Computed values

* O vacancy with added 2 F near the interface of amorphous Al2O3 on SnO(001), 1.1 Å into the a-Al₂O₃ from interface 1: HSE06+D3(BJ) (remark: one site in one model; not checked against measurements) passivation reaction energy (negative if exothermic) exchanging atoms with F2 molecules (Fermi level at mid-gap of SnO) -10.81 eV, passivation reaction energy (negative if exothermic) from 2 HF, releasing H2 (Fermi level at mid-gap of SnO) -5.00 eV
* α-cristobalite SiO2(101) with 4.9 single silanols per nm², reaction O-H* + SnCl4 → O-SnCl3* + HCl (first ligand exchange), 1.63 nm² cell: r2SCAN+rVV10 (remark: this method missed its lab check on barriers) activation barrier (from the adsorbed state) 0.85 eV, transition-state energy (relative to the separated reactants) 0.19 eV, reverse barrier (from the adsorbed products) 0.29 eV, overall barrier (largest rise from any state to a later one, desorption included) 0.98 eV
* free-standing (011) slab of polar orthorhombic (Pca21) ZrO₂ with 8 cation layers, c as the polar axis, uptake of 3 HCl per surface in a 38 Å² cell: r2SCAN+rVV10 (remark: not checked against measurements; it may have no barrier to the lower form; only metastable) mean bond length of Cl bound to 2 cations (at the polarization's positive face) 2.61 Å, mean Bader charge of Cl bound to 2 cations (at the polarization's positive face) -0.70 e
* chd adsorbed on Rh(111) precovered with 1.3 hfac per nm², 1.57 nm² cell, chd: 1,3-cyclohexadiene, hfac: hexafluoroacetylacetonate: rev-vdW-DF2 (remark: this method missed its lab check on clean surfaces) adsorption energy (negative if bound) -2.63 eV
* RuO adsorbed on the Al/Ru termination of RuAl(110): rev-vdW-DF2 (remark: this method missed its lab check; some starts fell apart, so it may be short-lived) formation energy (against Ru(s), H2O(g) and H2(g)) 1.30 eV
* zinc-blende GaAs (F4̄3m), B substitutional on Ga complexed with a Ga-on-As antisite defect (B(Ga)–Ga(As)), charge -1, spin 1/2, about Cs symmetry, nucleus: Ga with 3 As at 2.46 to 2.52 Å and 1 Ga at 2.52 Å, 2.52 Å from the atom with the most spin, mean of 2 alike: DD-PBE0 on HSE06 geometries net spin on the atom (in its Voronoi cell) 0.134 electrons
* a-Ga-Zn-O (cation ratio Ga:Zn = 2:1), O atom (of a hydroxyl; neighbours Ga at 1.86 Å (which has 5 O), Ga at 1.93 Å (5 O); H at 0.994 Å; 0.99 Å from the defect) at interstitial H (charge -1; as a hydroxyl; nearest metals Ga at 2.4 Å, Ga at 2.4 Å, Ga at 2.7 Å, Zn at 2.8 Å and Ga at 3.1 Å): HSE06 ΔSCF on r2SCAN geometries (remark: a learned potential made the glass; metals trap two of the electrons; includes a lasting rearrangement of the glass; without the cell's charged background, about 0.2 eV higher per unit of positive charge) core-level O 1s binding-energy shift (relative to its element's mean in the defect-free film) 1.21 eV
* aqueous cleavage of the Ge-Ge bond of GeH-Ge at a corner of a ten-atom cage cut from germanium and capped with H, as on a (111) face (a cluster model of germanium) by F⁻, 3 additional explicit water molecules, 1 M etchant, direct pathway without adduct formation: ωB97M-V/C-PCM//B3LYP-D4 (remark: this method missed its lab check; ωB97M-V's barriers for Ge and SiGe are far above those from measured etch rates) Gibbs energy barrier at 25 °C (largest rise from the reactants or any minimum reached first) 149.5 kJ/mol, log10 of the Eyring rate per bond in s⁻¹ (25 °C, 1 mol/L of etchant) -13.4
* otherwise H-covered Si(001)-2×1, band of the antisymmetric Si-H stretch of SiH3 bonded to C (mixed with the antisymmetric Si-H stretch of SiH3 bonded to Si; one mode per cell) at the reacting site after the step Si2H6(g) → SiH3* + SiH3* (at the two atoms of one dimer (bare Si and bare C)), 2.4 nm² cell: GGA-PBEsol (remark: not checked against measurements; the product may have lower forms) infrared intensity (per cell, field normal to the surface) 0.0 km/mol
* bare Mo(110), Co atom (bonded to 5 C, and to 4 Mo of the surface) of intact adsorbed CoCp2, coverage 0.89 per nm²: PBEsol ΔSCF on r2SCAN+rVV10 geometries (remark: its lab check passed, but had no case like this; partly dissociated, with a bond stretched by over 18%; its calibration, in a metal, may not carry over; less sure for a transition metal in a compound) core-level Co 2p3/2 binding energy (from the Fermi level, calibrated to one measured line) 778.68 eV
* reaction H2* → 2 H* on Si-terminated MnP-type RhSi(011) (axes b < a < c) precovered with 15.2 H per nm², slab cell with a surface area of 1.58 nm²: rev-vdW-DF2 H-H distance in the transition state (breaking bond) 1.38 Å, magnitude of the transition state's imaginary frequency (rigid slab) 751 cm-1, net Bader charge on the adsorbate in the transition state -0.04 e, zero-point correction to the forward barrier 0.01 eV
* interfacial Zr in the Ru(0001)/Ti-TiN(111) coincidence interface (Ti-terminated TiN), one solute per 1.01 nm² of interface, lattice-matched at 16:13 surface cells with a 13.9° twist, mismatch strain of 0.3% and 0.3% taken up by TiN: r²SCAN (remark: this method missed its lab check; an idealized interface, with no sites tried inside the TiN; the conductor would break within itself first) Rice-Wang change in the work of separation per solute atom (negative if embrittling) (solute on the Ru fracture surface) -1.26 eV, change in the work of separation per area (solute on the Ru fracture surface) -0.20 J/m²
* a-In-Zn-O (cation ratio In:Zn = 2:1), O atom (neighbours In at 2.21 Å (which has 4 O), Zn at 2.22 Å (5 O), In at 2.33 Å (6 O), In at 2.33 Å (5 O); 2.26 Å from the defect) at an O vacancy with one H 3.1 Å away (charge 0; as H on metal; the missing O was bonded to 3 In and 1 Zn; the metals nearest to the vacant site are In at 1.8 Å, In at 2.2 Å, In at 2.2 Å, In at 3.4 Å and In at 3.5 Å): LAK on r2SCAN geometries (remark: not checked against measurements; a learned potential made the glass; the structure isn't a minimum in HSE06; this form is never the stable one in HSE06) isotropic ¹⁷O hyperfine coupling -55.2 MHz, principal ¹⁷O hyperfine value (smallest in size) -42.7 MHz, principal ¹⁷O hyperfine value (middle in size) -43.0 MHz, principal ¹⁷O hyperfine value (largest in size) -79.9 MHz
* F-covered Au(111) at a coverage of 6.9 F atoms/nm², starting from the clean surface, reaction 1/2 F2(g) → F(surface), 0.87 nm² slab cell: RPBE//r2SCAN+rVV10 (remark: r2SCAN+rVV10 missed its lab check; a rebuilt layer, which a real surface needn't reach) mean reaction energy (from zero up to this coverage) -1.37 eV, mean reaction energy (from 4.6 per nm² up to this coverage) -1.53 eV
* β-Si₃N₄(0001) with F and NH coverages of 6.0 and 6.0 nm⁻², respectively, etch step (*N)2SiF2 + Cl(g) → (*N)SiClF2 + *N• (Cl• breaking the Si-N back bond, from the Si side; once the site has reacted with 1 HF; the site also has a dative bond to *NH2), 1.50 nm² slab cell: rev-vdW-DF2//r2SCAN+rVV10 (remark: not checked against measurements; other bonds change too; without the halogen atom's spin-orbit coupling) reaction energy (from the separated reactants to the product) -0.83 eV, reaction energy (from the separated reactants to the product, at the best site found) -0.85 eV
* gaseous GaEt2Cl, name: chlorodiethylgallium: G0W0@ωB97X-D3(BJ)//ωB97X-D3(BJ) binding energy of occupied level 1 (counted from the highest, with levels of like energy grouped) 9.7 eV
* intermediate in the aqueous cleavage of the Si-O bond of Si(C(CH3)3)(OH)2-OSiH3 (a cluster model of a low-k film or a silane's monolayer) by water (helped by H3PO4), 3 further explicit waters, etchant at 1 mol/L, associative path; at this point: adduct: B3LYP-D4/C-PCM Si-O distance (bond to the leaving group) 1.915 Å
* Ni(CH2CHCH2)Cp adsorbed on Ni/Si-terminated NiSi(111) precovered with 1.9 (Cp) per nm², 1.54 nm² cell: optB88-vdW//rev-vdW-DF2 (remark: the same calculation in rev-vdW-DF2 missed its lab check on clean surfaces) formation energy (against Ni(CH2CHCH2)Cp(g)) -2.17 eV
* (In, Cl) co-doped anatase TiO₂ (1 In_Ti + 1 Cl_O in 16 f.u.), lowest-energy ordering sampled, stress-free Pm structure: HSE06 on r2SCAN+rVV10 geometries (remark: not checked against measurements) calculated band gap 3.7 eV
* InGaZnO4 (P2/m), Sn on Ga's site next to a vacancy of Zn, with its cations ordered, net spin 1 μB at charge 0 and 0 μB at charge -1: DD-r2SCAN (remark: one charge is never the lowest (negative U); such barriers missed their lab check, and real ones can be far lower) classical capture barrier from the configuration-coordinate curves (electron capture at charge 0) 0.34 eV, Marcus capture barrier (electron capture at charge 0) 0.43 eV, Marcus capture barrier (hole capture at charge -1) 0.03 eV
* Si₃₂C₁₆O₄₈H₃₂ model of organosilicate glass (SiCOH) in which one bridge in four is CH₂, reaction Si-O + H2S → Si-SH + H-O of one molecule with one Si-O bond, single typical site: bond length 1.62 Å, Si under attack with 3 O and 1 C neighbors, departing O with 2 Si neighbors and a bond angle of 133°: r2SCAN+rVV10 (remark: the glass is a bond-switching model) calculated gap of the cell at Γ (before the molecule comes) 5.50 eV, calculated gap of the cell at Γ (with the molecule beside it, before it reacts) 5.48 eV
* a-In-Zn-O (cation ratio In:Zn = 5:1), In atom (bonded to 5 O; to 6 O without the defect; 2.73 Å from the defect) at interstitial H (charge +1; as a hydroxyl; nearest metals In at 2.6 Å, In at 2.7 Å, In at 2.8 Å, In at 2.9 Å and In at 3.0 Å): HSE06 on r2SCAN geometries (remark: such values missed their lab check, which had only other elements; a learned potential made the glass) quadrupole coupling C_Q of ¹¹⁵In -175 MHz
* wurtzite AlN, Y substitutional on Al complexed with a missing Al atom (Y(Al)–V(Al)), charge -1, spin 1, about Cs symmetry, nucleus: N with 2 Al at 1.78 to 1.79 Å and 1 Y at 2.10 Å, 3.16 Å from the atom with the most spin: HSE principal ¹⁴N hyperfine value (smallest in size) 5.41 MHz, principal ¹⁴N hyperfine value (middle in size) 6.12 MHz, principal ¹⁴N hyperfine value (largest in size) 21.5 MHz, core-polarization part of the isotropic ¹⁴N hyperfine coupling -5.49 MHz
* luzonite Ga₀.₇₅Al₀.₂₅As, Pb substitutional on Ga (Pb(Ga)), chemically ordered alloy: DD-RSH-CAM (remark: this method missed its lab check on levels) emission width at 300 K (hole capture at charge 0) 0.22 eV
* the reaction Ti(N(CH3)2)2Cl2* → Ti(N(CH3)2)2Cl* + Cl* on Si-terminated C54-TiSi2(111) precovered with 3.7 N(CH3)2 per nm², 1.36 nm² cell: RPBE//rev-vdW-DF2 (remark: the saddle has no imaginary mode on a rigid slab; the surface itself rearranges; the layer rearranges into a higher form than its reference, and a lower one may exist; the reactant is unbound in this method, so this means little) activation barrier from the adsorbed reactant 3.99 eV
* H₃O⁺-mediated Si–O bond hydrolysis in Si(OH)₃–OSiH₃ (SiO₂ cluster model) in aqueous solution, 4 additional explicit H₂O, etchant at 1 mol L⁻¹, associative reaction path: LC-ωPBE-D3(BJ)/SMD//B3LYP-D4 (remark: this method missed its lab check; the change with temperature is unreliable; probably too high, as the hydronium must stay beside the bond) log10 of the Eyring rate per bond in s⁻¹ (80 °C, 1 mol/L of etchant) -1.1, log10 of the Eyring rate per bond in s⁻¹ (160 °C, 1 mol/L of etchant) -0.5
* bare Cu(111), one impact of a neutral 25 eV Ne atom, incident along the normal, on a line that passes 0.71 Å from Cu at the top and 1.90 Å from Cu at the top, slab at 0 K: r2SCAN molecular dynamics (remark: the pseudopotentials make the closest collision's repulsion too low; one trajectory, not a mean) kinetic energy of the atoms that stay (at the run's end, after 533 fs) 3.42 eV, gain in potential energy (at the run's end, after 533 fs) 3.72 eV, energy carried off by the damping that stands for the surrounding solid (at the run's end, after 533 fs) 8.66 eV
* the reaction Al(C2H5)2(EtCp)* → Al(C2H5)(EtCp)* + C2H5* on Al/Co-terminated CoAl(110): RPBE//rev-vdW-DF2 (remark: an adsorbate's ring lies on the surface, and has nearly left its metal) activation barrier from the adsorbed reactant 0.04 eV
* beta-Ga₂O₃ (C2/m), C substitutional on O complexed with a missing O atom (C(O)–V(O)), O sites: CN = 3 to Ga, d_avg = 1.91 Å, and CN = 4 to Ga, d_avg = 2.01 Å, M = 1 μB (q = +1), 0 μB (q = 0), metastable at q = +1: DD-r2SCAN (remark: one charge is never the lowest (negative U); the host also self-traps holes; such values missed their lab check) emission width at 0 K (hole capture at charge 0) 0.53 eV
* bare, unpassivated (101) surface of the anatase polymorph of TiO₂, O atom (bonded to H and C, and to Ti of the surface; donating an H bond to O) of intact adsorbed iPrOH, at a coverage of 0.86/nm²: r2SCAN+rVV10 bond length O-H 0.97 Å, bond length O-C 1.46 Å, bond length O-Ti (to the surface) 2.20 Å, hydrogen-bond length from H to its acceptor (donated to O) 2.30 Å, height above the adsorbate-free surface's top heavy atom 1.2 Å
* ordered Mg₀.₇₅Cd₀.₂₅Te (P4̄3m), Na substitutional on Mg (Na(Mg)), chemically ordered alloy, growth conditions giving the lowest formation energy, Δμ(Na) = -1.67 eV, Δμ(Mg) = -1.96 eV with respect to elemental Na and Mg: r2SCAN+rVV10 with HSE06 band edges + a polaron self-interaction correction (remark: not converged with the cell's size; not checked against measurements) formation energy with Fermi level at valence band top (charge 0) 1.28 eV
* antipolar orthorhombic Pbca HfO₂ with cation fractions of 3.12% scandium and 3.12% vanadium, zero external stress, random alloy modelled by one Hf₃₀ScVO₆₄ SQS: r2SCAN+rVV10 (remark: not checked against measurements) energy relative to the polar Pca21 phase -14.4 meV per formula unit